Simulation summary

Re₂MoS₅Te [Cm, #8]
functional: optB86b-vdW
remark: doubtful: it includes the strain energy of another functional's geometry
enthalpy of mixing ΔH_mix from the Cm end members Mo₃S₅Te and Re₃S₅Te: 6.947 meV/atom